crystal	space group	functional	mean distance from the B site to its 4 nearest neighbours [Å]
AlB3Sb4	Pm	DFT (r2SCAN)	2.331